| Formula | Case | Theory | Nearest-neighbour P–Ge distance, charge state 0 [angstrom] | Δr(P) from the lattice site, q = 0 [angstrom] | Nearest-neighbour P–Ge distance, charge state -1 [angstrom] | Δr(P) from the lattice site, q = -1 [angstrom] |
|---|---|---|---|---|---|---|
| rutile germanium(IV) oxide | P-on-O substitution | HSE06 | 2.14 | 0.32 | 2.12 | 0.56 |